DFT results

MnVSe2 [R3m, rhombohedral], transition: Néel; r2SCAN fit to orders; Curie-Weiss temperature by the fit to orders -1193 K
LiNiFeCl6 [Pnn2, orthorhombic], transition: Néel; r2SCAN+U fit to orders; Curie-Weiss temperature by the fit to orders -155 K; magnon bandwidth by the fit to orders 52 meV; magnon speed by the fit to orders 5.7 km/s
Cu2CoI4 [P-42m], transition: Néel; r2SCAN+U+rVV10 fit to orders; Curie-Weiss temperature by the fit to orders -47 K; magnon bandwidth by the fit to orders 5 meV
Cs4Cr3Br2Cl10 [Cm, monoclinic], transition: Curie; r2SCAN+U fit to orders; Curie-Weiss temperature by the fit to orders 69 K